Calculated properties

With hybrid DFT (HSE06), we obtain for Sr7SiN6 (Pbcn) a calculated band gap of 2.20 eV.